{"compound": "CH₃ on fluorinated α-Al₂O₃(0001) with 15.3 bridging F/nm²", "system": "non-dissociative adsorption, θ = 0.73 nm⁻²", "method": "rev-vdW-DF2//r²SCAN+rVV10", "remark": "not checked against measurements", "E_ads (negative for stable adsorption) [eV]": -0.10}
{"compound": "F₂ adsorption on Si(100)-2×1 with a single H on each atom of every dimer", "system": "coverage 0.85 per nm², reacted: split into 2 × F (on Si), 1 F-F bond opened", "method": "HSE06-D3//r²SCAN+rVV10", "remark": "not checked against measurements", "reactive adsorption energy E_ads vs. gas-phase adsorbate (more negative = stronger binding) [eV]": -8.05}
{"compound": "a-GeS₂", "system": "one Ar atom, guest in the most stable position of one cell, its centre 3.01 Å from the nearest atom of the empty glass, nearest guest–host pair Ar–S at 3.46 Å", "method": "r²SCAN+rVV10", "remark": "not checked against measurements; a learned potential made the glass", "E_sol (vs. free gas, < 0 if bound) [eV]": -0.09, "ZPE correction to E_sol [eV]": 0.01}
{"compound": "amorphous multicomponent oxide with In, Ga and Zn cations in a mole ratio of 2:1:1", "system": "O atom (bonded to 2 In, 1 Ga and 1 Zn; 3.33 Å from the defect) at an O vacancy holding one H (charge -1; as H on metal; the missing O was bonded to 3 In and 1 Zn; nearest metals Ga at 1.6 Å, In at 1.7 Å, In at 2.4 Å, Zn at 3.0 Å and In at 3.6 Å)", "method": "r2SCAN", "remark": "such values missed their lab check; a learned potential made the glass; metals trap two of the electrons, and in HSE06 such forms are almost never as stable as charge +1", "¹⁷O quadrupolar coupling constant C_Q [MHz]": 1.30, "quadrupolar asymmetry parameter ηQ": 0.84}
{"compound": "free-standing (100) slab of tetragonal (P42/nmc) Hf₀.₅Zr₀.₅O₂ with 8 cation layers", "system": "indexing cell: 3.6 × 3.6 × 5.2 Å, cation order: alternating Hf/Zr planes, H₂O coverage: 2 per 37 Å² cell on each face", "method": "PBEsol on r²SCAN+rVV10 geometries", "remark": "not checked against measurements; sensitive to the arrangement of H", "absolute difference in E_vac between the top and bottom surfaces [eV]": 0.00}
{"compound": "dried amorphous SiO₂ with 1.4 × 10¹⁴ free OH/cm² and strained, exposed surface Si", "system": "(tert-butyl)phosphine adsorbed, slab cell with a surface area of 1.45 nm²", "method": "r²SCAN+rVV10", "remark": "not checked against measurements; one patch of a glass that a learned potential made; the slab has a lower form", "molecular adsorption energy, E(surface + molecule) − E(surface) − E(molecule) [eV]": -1.27}
{"compound": "splitting of CrO₂(OH)₂⁺ in vacuum into neutral CrO₂(OH) and the OH cation", "method": "ωB97M-V//ωB97X-D3(BJ)", "remark": "not checked against measurements; unsure, as CCSD(T) disagrees; the double hybrid and the other functionals disagree", "reaction energy for dissociation at 0 K [eV]": 5.06}
{"compound": "amorphous multicomponent oxide with In, Ga and Zn cations in a mole ratio of 1:3:2", "system": "O atom (bonded to 2 In and 1 Ga; to 1 In and 2 Ga without the defect; 3.01 Å from the defect) at an O vacancy holding one H (charge -1; as H on metal; the missing O was bonded to 3 Ga and 1 Zn; nearest metals Ga at 2.0 Å, Ga at 2.2 Å, Ga at 2.4 Å, Zn at 2.4 Å and Ga at 3.0 Å)", "method": "r2SCAN", "remark": "not checked against measurements; a learned potential made the glass; it may ionize in a larger cell; metals trap two of the electrons, and in HSE06 such forms are almost never as stable as charge +1; includes a lasting rearrangement of the glass; without the cell's charged background, about 0.2 eV higher per unit of positive charge; with the core hole its sign may differ", "O 1s binding energy shift without final-state effects, relative to the O average in the defect-free film [eV]": -0.05, "initial-state oxygen 1s core-electron binding energy minus that of the same atom without the defect [eV]": -0.03}
{"compound": "Ge-doped rutile TiO₂ (1 Ge replacing Ti in 8 formula units)", "system": "P-1 phase, (001) film, biaxial strain of +2%", "method": "HSE06 on r²SCAN+rVV10 geometries", "remark": "not checked against measurements", "computed bandgap [eV]": 3.50}
{"compound": "H₂* on Ir(111) at an EtCp precoverage of 2.5 nm⁻²", "system": "lateral cell area: 1.61 nm²", "method": "optB88-vdW//rev-vdW-DF2", "remark": "the same calculation in rev-vdW-DF2 missed its lab check on clean surfaces; it may split as it lands; the clean surface's cell may differ in width", "shift in adsorption energy vs. the clean surface (positive if weaker) [eV]": -0.04}
{"compound": "bulk ZnCl2", "space_group": "Pna21", "system": "etch reaction ZnCl2(s) + HCOOH(g) → ZnCl(HCOO)(g) + HCl(g)", "method": "r²SCAN+rVV10", "overall energy of reaction per atom etched [eV]": 2.06}
{"compound": "amorphous Si₃N₄, surface groups: 4.3 NH₂/nm² + 4.3 NH/nm²", "system": "reaction C4H11N* → C4H8 + H2N* + H* at a full inhibitor layer of butylamine (bound by BuNH2 → C4H11N*; 1.7 per nm²), slab cell with a surface area of 1.16 nm²", "method": "transition-state theory on HSE06-D3(BJ)//r²SCAN+rVV10", "remark": "r2SCAN+rVV10 missed its lab check on layers' densities and losses; its edge-sharing tetrahedra may be unusually reactive; one patch of a glass that a learned potential made; other bonds change too; the initial surface has a lower form; the loss may only thin the layer; the slab has a lower form", "log10 of the site-normalised net rate (s⁻¹) at 150 °C, parallel reactions not considered": -5.9, "log10 of the site-normalised net rate (s⁻¹) at 250 °C, parallel reactions not considered": -2.4, "log10 of the site-normalised net rate (s⁻¹) at 350 °C, parallel reactions not considered": 0.1, "log10 of the site-normalised net rate (s⁻¹) at 450 °C, parallel reactions not considered": 1.9}